First-principles data

1. intermetallic TiRh₂Al₃ in #123: PET-OMat-S (machine-learned potential) shear modulus (VRH average) 83.99 GPa, Young's modulus (Voigt–Reuss–Hill average) 211.6 GPa, second-order elastic constant C11 261.7 GPa, second-order elastic constant C12 81.61 GPa, second-order elastic constant C13 108.5 GPa, second-order elastic constant C33 203.6 GPa
2. Sr₂Ca₂Mg₂P₂BiSb in #8: DFT-r2SCAN electron effective mass 0.34 m_0
3. Sr2Ru4Ge2AsP in Amm2: MACE-MPA-0 (machine-learned potential) shear modulus (VRH average) 47.87 GPa, Young's modulus (Voigt–Reuss–Hill average) 116.2 GPa, highest zone-center phonon frequency of the computed cell 330.0 cm-1, ΔH_mix relative to SrRu₂GeP (I4mm) and SrRu₂GeAs (I4mm) -5.849 meV per atom, isotropic Poisson ratio (VRH) 0.214, longitudinal wave speed cL in a polycrystal 4.309 km s⁻¹
4. Zr2Co2Ag in Immm, -0.75% biaxial strain in the (001) plane: AM05 net magnetic moment μ 0.06 μB/atom
5. SnCd₂SiAs₄ in #82: DFT-PBEsol (remark: doubtful: two programs disagree under PBEsol) enthalpy of formation -0.09 eV per atom
6. intermetallic CaAg₅ in #191: DFT-r2SCAN volume per atom 20.8 Å³ per atom
7. C15 NbCr2 in Fd-3m, +1.6% uniaxial strain along [001]: HISS+SOC computed band gap Eg 0.00 eV
8. intermetallic PtAl₄ in #166: HISS DOS near EF (about ±0.2 eV) 0.272 states/eV per atom
9. magnesium potassium zinc fluoride (MgK₂ZnF₆) in #225: DFT-r2SCAN (remark: doubtful) directional harmonic mean hole mass ⟨1/mh*⟩⁻¹ 4.833 m_0
10. magnesium sulfide (MgS) in #136: PBEsol+D3(BJ) computed band gap Eg 3.16 eV
11. MoTi₃C₂N₂ in #65: DFT-r2SCAN enthalpy of formation -1.23 eV per atom
12. intermetallic Zr₃MoIr₂ in #65: DFT-HSE06 (remark: without LO-TO splitting) highest Γ-point phonon frequency 232 cm-1
13. niobium hafnium boride (NbHfB₂) in #38: DFT (LDA) enthalpy of formation -0.81 eV per atom
14. KHSe in #40: RS-DDH computed Eg^dir 5.433 eV
15. Ti2TaNbRu4 in P4/mmm: DFT-HSE06 DOS near EF (about ±0.2 eV) 0.456 states/eV per atom
16. intermetallic RhNiIn₂ in #123: DFT-PBEsol DOS near EF (about ±0.4 eV) 0.570 states/eV per atom, highest zone-center phonon frequency of the computed cell 225.9 cm-1
17. intermetallic Mo₂RhCo in #47, uniaxial strain ∥ [001]: +3.6%: DFT-HSE06 min. optical phonon freq. at Γ (imag. as negative) 139.8 cm-1
18. potassium calcium titanium sulfide (K₂CaTiS₄) in #10: vdW-DF2 min. optical phonon freq. at Γ (imag. as negative) -172.9 cm-1
19. GaTa₂C MAX phase in #194, biaxial ε∥ = -2.4%, (0001) plane: DFT-r2SCAN min. optical phonon freq. at Γ (imag. as negative) 62.85 cm-1
20. gallium vanadium oxide (GaVO₄) in #63, lattice fixed to that of AlVO₄: PBEsol+DMFT computed band gap Eg 3.72 eV
21. intermetallic SrPdAl₃ in #107: PET-OMat-S (machine-learned potential) shear modulus (VRH average) 30.72 GPa, Young's modulus (Voigt–Reuss–Hill average) 79.97 GPa, second-order elastic constant C11 102.7 GPa, second-order elastic constant C12 37.86 GPa, second-order elastic constant C13 55.12 GPa, second-order elastic constant C33 106.0 GPa
22. sodium calcium lanthanum bromide (NaCaLaBr₆) in #143, lattice fixed to that of NaSrLaBr₆: DFT-r2SCAN mean nearest-neighbor separation 3.098 Å, average Ca-site bond length (9 nearest neighbors) 3.186 Å
23. wurtsalt ZrZnN₂: RPA@r2SCAN enthalpy of formation -1.04 eV per atom
24. Ga₂Rb₂SiGe in #187: DFT-r2SCAN (remark: without LO-TO splitting) highest Γ-point phonon frequency 359 cm-1
25. FrRbAg2TeSe in C2/m: r2SCAN+D4+SOC (remark: doubtful: it includes the strain energy of another functional's geometry) ΔH_mix relative to FrRbAg₂Te₂ (P3̄m1) and FrRbAg₂Se₂ (P3̄m1) 5.956 meV per atom
26. ordered In₀.₆Al₀.₄P in #160: DFT-r2SCAN directional harmonic mean hole mass ⟨1/mh*⟩⁻¹ 0.280 m_0
27. cesium mercury tin selenide (Cs₂HgSnSe₄) in #82: PET-OMAD-S (machine-learned potential) enthalpy of formation -0.73 eV per atom
28. C15 Cr₂Hf: WC volume per atom 14.4 Å³ per atom
29. barium hafnium zirconium oxide (Ba₃HfZr₂O₉) in #164: DFT-HSE06 electron effective mass 0.48 m_0
30. zirconium titanium tin antimonide (Zr₂Ti₂SnSb) in #107, lattice fixed to that of Zr₂Ti₂BiSb: DFT-r2SCAN min. optical phonon freq. at Γ (imag. as negative) 88.61 cm-1
31. intermetallic ScPdAg in #63: DFT-HSE06 DOS near EF (about ±0.2 eV) 0.347 states/eV per atom, shear modulus (VRH average) 38.56 GPa, Young's modulus (Voigt–Reuss–Hill average) 103.1 GPa, isotropic Poisson ratio (VRH) 0.337, longitudinal wave speed cL in a polycrystal 4.397 km s⁻¹, S-wave velocity of the polycrystalline material 2.179 km s⁻¹
32. lanthanum silver cadmium phosphide (LaAgCdP₂) in #156: PET-OMat-S (machine-learned potential) shear modulus (VRH average) 34.74 GPa, Young's modulus (Voigt–Reuss–Hill average) 89.66 GPa, second-order elastic constant C11 134.9 GPa, second-order elastic constant C12 42.54 GPa, second-order elastic constant C13 43.31 GPa, second-order elastic constant C33 114.8 GPa